{"compound": "Bi3 Ca1 Mg3", "space_group": "No. 161", "method": "r²SCAN", "crystallographic density Dx [g/cm^3]": 6.18, "formation energy ΔEcp relative to the most competing phases [meV per atom]": 170, "cohesive energy (E_coh) [eV per atom]": 2.42, "density of states at the Fermi level [per eV per atom]": 0.34}